First-principles data

AsLa6P3Se2 (C2/m, monoclinic) by r2SCAN+rVV10 → partial DOS of La 5d states at EF per eV and La atom 0.49, partial DOS of La 4f states at EF per eV and La atom 0.069, partial DOS of As 4s states at EF per eV and As atom 0.001, partial DOS of As 4p states at EF per eV and As atom 0.081, partial DOS of P 3p states at EF per eV and P atom 0.061, partial DOS of Se 4p states at EF per eV and Se atom 0.053
Chevrel phase MgMo6S8 by r²SCAN → reflectivity for light of wavelength 450 nm 39 %, reflectivity for light of wavelength 550 nm 46 %, reflectivity for light of wavelength 633 nm 46 %, reflectivity for light of wavelength 650 nm 46 %
BiCsSe2 (R3m, rhombohedral) by r2SCAN shifted to the HSE06 gap + SOC → theoretical energy difference ΔE (absorption onset minus band gap) 0.38 eV, direct absorption onset at α = 10 μm⁻¹ 1.85 eV, 589 nm absorption coefficient due to k-conserving transitions 18 per μm, η_max of an ideal 0.5 μm thick solar cell (direct transitions only) 21.8 %
As4Ir3MgSr2 (P-4m2, tetragonal) by r²SCAN → volume 19.6 Å^3/atom
K2BaOsO4 (I-4m2) by HSE → theoretical Eg^dir 1.67 eV
Tb3OsO7 (Cmcm) by r²SCAN → average partial charge on terbium by Bader partitioning 2.21 e, average partial charge on osmium by Bader partitioning 2.36 e, average partial charge on oxygen by Bader partitioning -1.29 e
LaHf2Fe9 (R-3m) by r²SCAN → per-atom electron population of the occupied Fe(3d) states 6.7, barycentre of the filled part of the Fe 3d band referenced to the Fermi energy -2.42 eV
Ag6Mg5Ni (Immm, orthorhombic) by r²SCAN → per-atom electron population of the occupied Ni(3d) states 9.0, barycentre of the filled part of the Ni 3d band referenced to the Fermi energy -0.99 eV, per-atom electron population of the occupied Ag(4d) states 9.9, barycentre of the filled part of the Ag 4d band referenced to the Fermi energy -5.30 eV
Sc2NiP2 (P63/mmc) by r²SCAN (remark: metallic, and in good metals electrons carry most of the heat) → K/G 2.00, speed of sound (longitudinal) 6.99 km s⁻¹, shear-wave speed cs 3.83 km s⁻¹, mean sound velocity vm 4.27 km s⁻¹, Debye temperature TD 501 K, lower limit of lattice thermal conductivity 1.3 W m-1 K-1
Ga2SnSr (Pnma, orthorhombic) by r²SCAN → ratio of absorption cross-section to particle volume for a small sphere suspended in water at wavelengths of 400 to 700 nm 13 μm²/μm³, ratio of absorption cross-section to particle volume for a small sphere suspended in water at wavelengths of 700 to 1350 nm 3.3 μm²/μm³
Ta2Te6Ti (C2/m, monoclinic) by r2SCAN+rVV10 → size of the Ta NMR quadrupolar coupling CQ 1357 MHz, position of the highest-frequency peak in the tantalum NQR spectrum 287 MHz
CsMo2O8Pm (P-3m1, trigonal) by r2SCAN shifted to the HSE06 gap (remark: 4f levels left out) → direct absorption onset at α = 1 μm⁻¹ 5.63 eV, theoretical energy difference ΔE (absorption onset minus band gap) 0.07 eV, direct absorption onset at α = 10 μm⁻¹ 5.77 eV, 589 nm absorption coefficient due to k-conserving transitions 0.00 per μm, η_max of an ideal 0.5 μm thick solar cell (direct transitions only) 0.0 %
AgRbTe3V (P2_1/m, monoclinic) by r2SCAN+rVV10 → partial DOS of Ag 4d states at EF per eV and Ag atom 0.059, partial DOS of V 3d states at EF per eV and V atom 0.97, partial DOS of Te 5s states at EF per eV and Te atom 0.002, partial DOS of Te 5p states at EF per eV and Te atom 0.23
SrCuZn11 (C2/m) by r²SCAN → per-atom electron population of the occupied Cu(3d) states 9.8, barycentre of the filled part of the Cu 3d band referenced to the Fermi energy -3.39 eV, per-atom electron population of the occupied Zn(3d) states 10, barycentre of the filled part of the Zn 3d band referenced to the Fermi energy -7.63 eV
CuPaRbTe4 (P2_1/m, monoclinic) by r2SCAN+rVV10 → per-atom electron population of the occupied Rb(4p) states 6.0, barycentre of the filled part of the Rb 4p band referenced to the Fermi energy -11.77 eV, per-atom electron population of the occupied Cu(3d) states 9.7, barycentre of the filled part of the Cu 3d band referenced to the Fermi energy -2.96 eV, per-atom electron population of the occupied Pa(6d) states 2.9, per-atom electron population of the occupied Pa(5f) states 1.8
Mn2FeTa6O18 (C2/m) by r2SCAN+U → density of states effective mass for electrons 4.8 m₀, effective density of states for electrons at T = 300 K 2.6e+20 per cm³, energy offset of the next same-spin conduction band 0.00 eV, mdh* 17 m₀, Nv at 300 K 1.7e+21 per cm³, E(VB) − E(VB−1) in the spin channel of the valence-band maximum 0.00 eV